strontium manganese uranium oxide SrMn2UO6 (Fm-3m)
functional: r2SCAN+U
calculated least direct gap: 0.35 eV